{"formula": "Fe2AlO5B", "sg": "Pbam, orthorhombic", "xc": "Boltzmann equation in r²SCAN+U", "remark": "without scattering by spins", "ratio of the best direction's lattice thermal conductivity to the worst's at 600 K by the Boltzmann equation in r2SCAN+U": 2.08, "lattice thermal conductivity in its worst direction at 600 K by the Boltzmann equation in r2SCAN+U [W/(m K)]": 3.40, "mean lattice thermal conductivity in r2SCAN+U at 600 K [W/(m K)]": 4.66}
{"formula": "NbCrCa2O6", "sg": "P2_1/c, monoclinic", "xc": "Boltzmann equation in r²SCAN+U", "remark": "without scattering by spins", "ratio of the best direction's lattice thermal conductivity to the worst's at 600 K by the Boltzmann equation in r2SCAN+U": 1.18, "lattice thermal conductivity in its worst direction at 600 K by the Boltzmann equation in r2SCAN+U [W/(m K)]": 3.55, "mean lattice thermal conductivity in r2SCAN+U at 600 K [W/(m K)]": 3.82}
{"formula": "Ni4MgO8", "sg": "R-3m, rhombohedral", "xc": "Boltzmann equation in r²SCAN+U", "remark": "without scattering by spins", "ratio of the best direction's lattice thermal conductivity to the worst's at 600 K by the Boltzmann equation in r2SCAN+U": 4.65, "lattice thermal conductivity in its worst direction at 600 K by the Boltzmann equation in r2SCAN+U [W/(m K)]": 4.16, "mean lattice thermal conductivity in r2SCAN+U at 600 K [W/(m K)]": 14.3}
{"formula": "CrTi2O5", "sg": "P-1", "xc": "Boltzmann equation in r²SCAN+U", "remark": "without scattering by spins", "ratio of the best direction's lattice thermal conductivity to the worst's at 600 K by the Boltzmann equation in r2SCAN+U": 1.19, "lattice thermal conductivity in its worst direction at 600 K by the Boltzmann equation in r2SCAN+U [W/(m K)]": 6.19, "mean lattice thermal conductivity in r2SCAN+U at 600 K [W/(m K)]": 6.71}
{"formula": "BaCr2(P2O7)2", "sg": "P-1", "xc": "Boltzmann equation in r²SCAN+U", "remark": "without scattering by spins", "ratio of the best direction's lattice thermal conductivity to the worst's at 600 K by the Boltzmann equation in r2SCAN+U": 1.13, "lattice thermal conductivity in its worst direction at 600 K by the Boltzmann equation in r2SCAN+U [W/(m K)]": 2.30, "mean lattice thermal conductivity in r2SCAN+U at 600 K [W/(m K)]": 2.45}